DFT results

Y2Pd4AlSn (P4/mmm, No. 123) by DFT (PBEsol) => magnetic moment 0.00 μB/atom